Calculated properties

compound	space group	functional	remark	result
RbCrP2Se6S	#5	HSE	-	calculated E_g^dir 2.48 eV
HfZr2Cu	#123	r²SCAN	metallic, and in good metals electrons carry most of the heat	κ_e (Wiedemann–Franz, 300 K) 18 W/mK; Pugh ratio (K/G) 2.19; longitudinal acoustic velocity 4.49 km/s; transverse sound velocity 2.39 km/s; Debye-averaged speed of sound 2.67 km/s; Debye temperature (Θ_D) 293 K; κ_ph,min 0.70 W/mK
VWMo3	#63	r²SCAN	-	V_zz at the V nucleus -0.16 ×10²¹ V/m²; EFG asymmetry (V) 0.03; V quadrupolar coupling constant C_Q (absolute value) 0.204 MHz; highest NQR transition frequency for V 0.044 MHz; V_zz at the W nucleus 2.25 ×10²¹ V/m²; EFG asymmetry (W) 0.17
NaTl2NpTe4	#10	r2SCAN+rVV10	-	minimum neptunium–tellurium bond distance d_min 3.08 Å; minimum thallium–tellurium bond distance d_min 3.17 Å; minimum sodium–tellurium bond distance d_min 3.21 Å
Li4Fe3Sb(PO4)4	#1	r2SCAN+U	-	average volume per atom 11.2 Å^3/atom
Y5Ir2Pd	#140	r²SCAN	-	N(E_F) with SOC 0.86 per eV per atom
Sc2Co3In9	#63	r²SCAN	-	heat of formation -0.11 eV atom⁻¹
YPuI4	#10	r2SCAN+rVV10	-	site-projected magnetic moment of Y 0.30 Bohr magnetons; site-projected magnetic moment of Pu 5.50 Bohr magnetons